DFT results

We ran r2SCAN meta-GGA on a neutral In-site vacancy in rhombohedral YInSe2 (R-3m, No. 166) (In-rich chemical potentials) and found that its defect formation energy is -0.1 eV.